Within r²SCAN with half a core hole, an O atom (neighbours Zn at 2.01 Å (which has 4 O), Zn at 2.01 Å (5 O), In at 2.09 Å (5 O), Zn at 2.10 Å (4 O)) in amorphous In-Zn-O with In:Zn = 1:3 (defect-free, quenched sample 6, 1 eV broadening, energy scale calibrated to ZnO's measured peak) (remark: not checked against measurements; a learned potential made the glass) is found to have a maximum cross-section σ_max of the 1st of 4 O K-edge absorption peaks of 1.23 Mb, a maximum cross-section σ_max of O K-edge absorption peak 2 of 4 of 0.91 Mb, an O K-edge absorption cross section at the 3rd of 4 peaks of 0.58 Mb and an O K-edge absorption cross section at the 4th of 4 peaks of 0.54 Mb.
An O atom (neighbours Ga at 1.81 Å (which has 4 O), Zn at 1.93 Å (4 O), Zn at 1.95 Å (4 O)) in low-density amorphous structure of InGaZnO4 at 5.24 grams per cubic centimetre (defect-free, quenched sample 5, 1 eV broadening, energy scale calibrated to ZnO's measured peak) was studied in LAK with a full core hole on r²SCAN geometries (remark: not checked against measurements; a learned potential made the glass), where its maximum cross-section σ_max of the 1st of 3 O K-edge absorption peaks equals 0.80 Mb, its maximum cross-section σ_max of O K-edge absorption peak 2 of 3 equals 0.91 Mb and its O K-edge absorption cross section at the 3rd of 3 peaks equals 0.88 Mb.
An O atom (neighbours Zn at 1.84 Å (which has 4 O), Zn at 1.96 Å (4 O), Zn at 2.00 Å (5 O), In at 2.54 Å (5 O)) in amorphous In-Zn-O with In:Zn = 1:5 (defect-free, quenched sample 2, 1 eV broadening, energy scale calibrated to ZnO's measured peak) was studied in LAK with a full core hole on r²SCAN geometries (remark: not checked against measurements; a learned potential made the glass), where its maximum cross-section σ_max of the 1st of 4 O K-edge absorption peaks equals 0.71 Mb, its maximum cross-section σ_max of O K-edge absorption peak 2 of 4 equals 0.95 Mb, its O K-edge absorption cross section at the 3rd of 4 peaks equals 0.49 Mb and its O K-edge absorption cross section at the 4th of 4 peaks equals 0.38 Mb.
An O atom (of a hydroxyl; neighbours Zn at 1.99 Å (which has 4 O), Zn at 2.09 Å (4 O), Zn at 2.10 Å (4 O); H at 0.968 Å; 0.97 Å from the defect) at interstitial H (charge +1; as a hydroxyl; nearest metals Zn at 2.4 Å, Zn at 2.6 Å, Zn at 2.6 Å, Zn at 3.0 Å and Ga at 3.0 Å) in amorphous Ga-Zn-O with Ga:Zn = 1:5 (1 eV broadening, energy scale calibrated to ZnO's measured peak) was studied in r²SCAN with a full core hole (remark: not checked against measurements; a learned potential made the glass), where its X-ray absorption cross section at the single peak of the oxygen K edge equals 1.30 Mb.
Within r²SCAN with a full core hole, an O atom (neighbours Ga at 1.91 Å (which has 5 O), Zn at 1.92 Å (5 O), Ga at 2.07 Å (5 O), Zn at 2.13 Å (5 O); 3.68 Å from the defect) at an O vacancy (charge 0; the missing O was bonded to 3 Ga; nearest metals Ga at 1.6 Å, Ga at 1.7 Å, Ga at 2.1 Å, Zn at 2.8 Å and Ga at 3.0 Å) in amorphous Ga-Zn oxide (Ga:Zn = 5:1) (1 eV broadening, energy scale calibrated to ZnO's measured peak) (remark: not checked against measurements; a learned potential made the glass) is found to have a maximum cross-section σ_max of the 1st of 2 O K-edge absorption peaks of 0.66 Mb and a maximum cross-section σ_max of O K-edge absorption peak 2 of 2 of 1.03 Mb.
An O atom (neighbours Ga at 1.83 Å (which has 4 O), Ga at 1.85 Å (4 O), Zn at 1.96 Å (4 O)) in amorphous Ga-Zn oxide (Ga:Zn = 2:1) (defect-free, quenched sample 8, 1 eV broadening, energy scale calibrated to ZnO's measured peak) was studied in r²SCAN with a full core hole (remark: not checked against measurements; a learned potential made the glass), where its X-ray absorption cross section at the single peak of the oxygen K edge equals 1.05 Mb.
Within LAK with a full core hole on r²SCAN geometries, an O atom (neighbours Ga at 1.86 Å (which has 4 O), Ga at 1.86 Å (4 O), In at 2.13 Å (5 O)) in amorphous In-Ga-O with In:Ga = 1:5 (defect-free, quenched sample 3, 1 eV broadening, energy scale calibrated to ZnO's measured peak) (remark: not checked against measurements; a learned potential made the glass) is found to have a maximum cross-section σ_max of the 1st of 2 O K-edge absorption peaks of 1.18 Mb and a maximum cross-section σ_max of O K-edge absorption peak 2 of 2 of 0.54 Mb.
Within r²SCAN with a full core hole, an O atom (neighbours Ga at 1.91 Å (which has 4 O), Ga at 1.98 Å (4 O), In at 2.19 Å (5 O), In at 2.26 Å (6 O); 2.0 Å from the defect) at an O vacancy (charge +2; the missing O was bonded to 1 In and 2 Ga; nearest metals Ga at 1.8 Å, In at 2.4 Å, Ga at 2.7 Å, Ga at 3.2 Å and In at 3.6 Å) in non-crystalline In–Ga–Zn oxide with [In]:[Ga]:[Zn] = 1:1:2 (1 eV broadening, energy scale calibrated to ZnO's measured peak) (remark: not checked against measurements; a learned potential made the glass) is found to have a maximum cross-section σ_max of the 1st of 2 O K-edge absorption peaks of 1.61 Mb and a maximum cross-section σ_max of O K-edge absorption peak 2 of 2 of 0.76 Mb.
An O atom (neighbours In at 2.14 Å (which has 5 O), In at 2.17 Å (6 O), In at 2.26 Å (6 O), In at 2.40 Å (6 O)) in amorphous In-Ga oxide (In:Ga = 3:1) (defect-free, quenched sample 4, 1 eV broadening, energy scale calibrated to ZnO's measured peak) was studied in r²SCAN with half a core hole (remark: not checked against measurements; a learned potential made the glass), where its maximum cross-section σ_max of the 1st of 2 O K-edge absorption peaks equals 1.03 Mb and its maximum cross-section σ_max of O K-edge absorption peak 2 of 2 equals 1.19 Mb.
Within r²SCAN with a full core hole, an O atom (neighbours Zn at 1.95 Å (which has 4 O), Zn at 1.98 Å (4 O), Zn at 2.01 Å (4 O), Zn at 2.02 Å (3 O); 3.26 Å from the defect) at an O vacancy (charge 0; the missing O was bonded to 4 Zn; nearest metals Zn at 1.5 Å, Zn at 1.6 Å, Zn at 1.9 Å, Zn at 2.2 Å and Zn at 3.1 Å) in amorphous Ga-Zn-O with Ga:Zn = 1:2 (1 eV broadening, energy scale calibrated to ZnO's measured peak) (remark: not checked against measurements; a learned potential made the glass) is found to have a maximum cross-section σ_max of the 1st of 2 O K-edge absorption peaks of 1.02 Mb and a maximum cross-section σ_max of O K-edge absorption peak 2 of 2 of 0.51 Mb.
An O atom (neighbours Ga at 1.92 Å (which has 4 O), In at 2.15 Å (5 O), In at 2.25 Å (6 O), In at 2.34 Å (6 O); 3.96 Å from the defect) at an O vacancy (charge +2; the missing O was bonded to 1 In and 2 Ga; nearest metals Ga at 2.1 Å, In at 2.3 Å, Ga at 2.4 Å, Ga at 3.0 Å and In at 3.5 Å) in amorphous In-Ga oxide (In:Ga = 1:1) (1 eV broadening, energy scale calibrated to ZnO's measured peak) was studied in r²SCAN with a full core hole (remark: not checked against measurements; a learned potential made the glass), where its maximum cross-section σ_max of the 1st of 2 O K-edge absorption peaks equals 0.87 Mb and its maximum cross-section σ_max of O K-edge absorption peak 2 of 2 equals 1.05 Mb.
Within r²SCAN with half a core hole, an O atom (neighbours Ga at 1.92 Å (which has 4 O), Ga at 1.93 Å (4 O), Zn at 2.22 Å (4 O), Zn at 2.25 Å (4 O); 1.72 Å from the defect) at an O vacancy (charge +2; the missing O was bonded to 2 Ga and 1 Zn; nearest metals Ga at 2.0 Å, Zn at 2.1 Å, Zn at 2.7 Å, Ga at 3.2 Å and Ga at 3.2 Å) in non-crystalline In–Ga–Zn oxide with [In]:[Ga]:[Zn] = 2:3:1 (1 eV broadening, energy scale calibrated to ZnO's measured peak) (remark: not checked against measurements; a learned potential made the glass; includes a lasting rearrangement of the glass) is found to have a maximum cross-section σ_max of the 1st of 2 O K-edge absorption peaks of 1.52 Mb and a maximum cross-section σ_max of O K-edge absorption peak 2 of 2 of 1.31 Mb.
An O atom (neighbours Ga at 1.90 Å (which has 4 O), Zn at 1.98 Å (4 O), In at 2.13 Å (5 O); 1.72 Å from the defect) at an O vacancy (charge +2; the missing O was bonded to 3 In and 1 Ga; nearest metals Ga at 2.2 Å, In at 2.3 Å, In at 2.4 Å, In at 2.5 Å and Zn at 3.2 Å) in amorphous In-Ga-Zn oxide (In:Ga:Zn = 3:1:2) (1 eV broadening, energy scale calibrated to ZnO's measured peak) was studied in r²SCAN with half a core hole (remark: not checked against measurements; a learned potential made the glass), where its maximum cross-section σ_max of the 1st of 4 O K-edge absorption peaks equals 1.61 Mb, its maximum cross-section σ_max of O K-edge absorption peak 2 of 4 equals 0.72 Mb, its O K-edge absorption cross section at the 3rd of 4 peaks equals 0.41 Mb and its O K-edge absorption cross section at the 4th of 4 peaks equals 0.42 Mb.
Within LAK with a full core hole on r²SCAN geometries, an O atom (neighbours Ga at 1.88 Å (which has 5 O), Zn at 1.91 Å (4 O), Zn at 1.98 Å (5 O), Zn at 2.34 Å (5 O)) in amorphous Ga-Zn-O with Ga:Zn = 1:1 (defect-free, quenched sample 4, 1 eV broadening, energy scale calibrated to ZnO's measured peak) (remark: not checked against measurements; a learned potential made the glass) is found to have a maximum cross-section σ_max of the 1st of 2 O K-edge absorption peaks of 1.07 Mb and a maximum cross-section σ_max of O K-edge absorption peak 2 of 2 of 0.85 Mb.
An O atom (neighbours In at 2.08 Å (which has 4 O), In at 2.20 Å (5 O), In at 2.22 Å (5 O), In at 2.23 Å (5 O); 2.3 Å from the defect) at an O vacancy (charge 0; the missing O was bonded to 3 In; nearest metals In at 1.7 Å, In at 1.9 Å, In at 2.3 Å, In at 3.1 Å and Ga at 3.3 Å) in non-crystalline In–Ga–Zn oxide with [In]:[Ga]:[Zn] = 2:1:1 (1 eV broadening, energy scale calibrated to ZnO's measured peak) was studied in r²SCAN with a full core hole (remark: not checked against measurements; a learned potential made the glass), where its maximum cross-section σ_max of the 1st of 3 O K-edge absorption peaks equals 0.91 Mb, its maximum cross-section σ_max of O K-edge absorption peak 2 of 3 equals 0.84 Mb and its O K-edge absorption cross section at the 3rd of 3 peaks equals 0.36 Mb.
Within r²SCAN with half a core hole, an O atom (neighbours Ga at 1.84 Å (which has 4 O), Ga at 1.91 Å (4 O), Ga at 2.01 Å (3 O); 2.95 Å from the defect) at an O vacancy (charge 0; the missing O was bonded to 3 Ga; nearest metals Ga at 1.4 Å, Ga at 1.5 Å, Ga at 2.3 Å, Ga at 3.3 Å and Ga at 3.3 Å) in am-Ga2O3 (1 eV broadening, energy scale calibrated to ZnO's measured peak) (remark: not checked against measurements; a learned potential made the glass) is found to have a maximum cross-section σ_max of the 1st of 3 O K-edge absorption peaks of 1.50 Mb, a maximum cross-section σ_max of O K-edge absorption peak 2 of 3 of 0.98 Mb and an O K-edge absorption cross section at the 3rd of 3 peaks of 0.92 Mb.
Within r²SCAN with a full core hole, an O atom (neighbours Zn at 1.86 Å (which has 4 O), Zn at 2.00 Å (4 O), Zn at 2.02 Å (5 O), In at 2.09 Å (5 O)) in amorphous In-Zn-O with In:Zn = 1:1 (defect-free, quenched sample 6, 1 eV broadening, energy scale calibrated to ZnO's measured peak) (remark: not checked against measurements; a learned potential made the glass) is found to have a maximum cross-section σ_max of the 1st of 2 O K-edge absorption peaks of 1.12 Mb and a maximum cross-section σ_max of O K-edge absorption peak 2 of 2 of 0.90 Mb.
Within r²SCAN with half a core hole, an O atom (neighbours Ga at 1.81 Å (which has 4 O), Ga at 1.86 Å (4 O)) in amorphous In-Ga-Zn oxide (In:Ga:Zn = 1:2:1) (defect-free, quenched sample 8, 1 eV broadening, energy scale calibrated to ZnO's measured peak) (remark: not checked against measurements; a learned potential made the glass) is found to have a maximum cross-section σ_max of the 1st of 4 O K-edge absorption peaks of 0.96 Mb, a maximum cross-section σ_max of O K-edge absorption peak 2 of 4 of 1.01 Mb, an O K-edge absorption cross section at the 3rd of 4 peaks of 1.11 Mb and an O K-edge absorption cross section at the 4th of 4 peaks of 0.45 Mb.
Within r²SCAN with a full core hole, an O atom (neighbours In at 2.10 Å (which has 6 O), In at 2.12 Å (5 O), In at 2.21 Å (6 O), Ga at 2.29 Å (5 O)) in amorphous In-Ga-O with In:Ga = 2:1 (defect-free, quenched sample 5, 1 eV broadening, energy scale calibrated to ZnO's measured peak) (remark: not checked against measurements; a learned potential made the glass) is found to have a maximum cross-section σ_max of the 1st of 4 O K-edge absorption peaks of 1.17 Mb, a maximum cross-section σ_max of O K-edge absorption peak 2 of 4 of 0.66 Mb, an O K-edge absorption cross section at the 3rd of 4 peaks of 0.73 Mb and an O K-edge absorption cross section at the 4th of 4 peaks of 0.56 Mb.
Within LAK with a full core hole on r²SCAN geometries, an O atom (neighbours Ga at 1.88 Å (which has 5 O), In at 2.11 Å (6 O), In at 2.14 Å (6 O), In at 2.43 Å (6 O)) in amorphous In-Ga-O with In:Ga = 1:2 (defect-free, quenched sample 4, 1 eV broadening, energy scale calibrated to ZnO's measured peak) (remark: not checked against measurements; a learned potential made the glass) is found to have a maximum cross-section σ_max of the 1st of 3 O K-edge absorption peaks of 1.21 Mb, a maximum cross-section σ_max of O K-edge absorption peak 2 of 3 of 0.63 Mb and an O K-edge absorption cross section at the 3rd of 3 peaks of 0.44 Mb.
Within LAK with a full core hole on r²SCAN geometries, an O atom (neighbours Ga at 1.87 Å (which has 4 O), Ga at 1.92 Å (4 O), Ga at 2.12 Å (5 O); 3.95 Å from the defect) at an O vacancy (charge +2; the missing O was bonded to 1 In and 2 Ga; nearest metals Ga at 2.4 Å, In at 2.5 Å, Ga at 2.9 Å, Ga at 2.9 Å and Ga at 3.3 Å) in non-crystalline In–Ga–Zn oxide with [In]:[Ga]:[Zn] = 1:4:1 (1 eV broadening, energy scale calibrated to ZnO's measured peak) (remark: not checked against measurements; a learned potential made the glass) is found to have a maximum cross-section σ_max of the 1st of 3 O K-edge absorption peaks of 0.95 Mb, a maximum cross-section σ_max of O K-edge absorption peak 2 of 3 of 0.71 Mb and an O K-edge absorption cross section at the 3rd of 3 peaks of 0.70 Mb.
An O atom (neighbours In at 2.13 Å (which has 5 O), In at 2.14 Å (5 O), In at 2.29 Å (5 O), In at 2.29 Å (5 O); 2.79 Å from the defect) at an O vacancy (charge +2; the missing O was bonded to 3 In and 1 Zn; nearest metals In at 2.0 Å, Zn at 2.2 Å, In at 2.2 Å, In at 2.9 Å and Zn at 3.1 Å) in non-crystalline In–Ga–Zn oxide with [In]:[Ga]:[Zn] = 10:1:1 (1 eV broadening, energy scale calibrated to ZnO's measured peak) was studied in LAK with a full core hole on r²SCAN geometries (remark: not checked against measurements; a learned potential made the glass; includes a lasting rearrangement of the glass), where its maximum cross-section σ_max of the 1st of 3 O K-edge absorption peaks equals 1.14 Mb, its maximum cross-section σ_max of O K-edge absorption peak 2 of 3 equals 0.80 Mb and its O K-edge absorption cross section at the 3rd of 3 peaks equals 0.40 Mb.
Within r²SCAN with a full core hole, an O atom (neighbours Zn at 2.03 Å (which has 5 O), In at 2.06 Å (5 O), In at 2.14 Å (5 O), In at 2.34 Å (6 O)) in amorphous In-Ga-Zn oxide (In:Ga:Zn = 5:1:6) (defect-free, quenched sample 5, 1 eV broadening, energy scale calibrated to ZnO's measured peak) (remark: not checked against measurements; a learned potential made the glass) is found to have a maximum cross-section σ_max of the 1st of 3 O K-edge absorption peaks of 1.06 Mb, a maximum cross-section σ_max of O K-edge absorption peak 2 of 3 of 0.79 Mb and an O K-edge absorption cross section at the 3rd of 3 peaks of 0.36 Mb.
An O atom (neighbours Ga at 1.85 Å (which has 4 O), Zn at 1.90 Å (4 O), Zn at 1.91 Å (4 O)) in non-crystalline In–Ga–Zn oxide with [In]:[Ga]:[Zn] = 1:3:6 (defect-free, quenched sample 6, 1 eV broadening, energy scale calibrated to ZnO's measured peak) was studied in r²SCAN with half a core hole (remark: not checked against measurements; a learned potential made the glass), where its maximum cross-section σ_max of the 1st of 3 O K-edge absorption peaks equals 1.48 Mb, its maximum cross-section σ_max of O K-edge absorption peak 2 of 3 equals 0.79 Mb and its O K-edge absorption cross section at the 3rd of 3 peaks equals 0.46 Mb.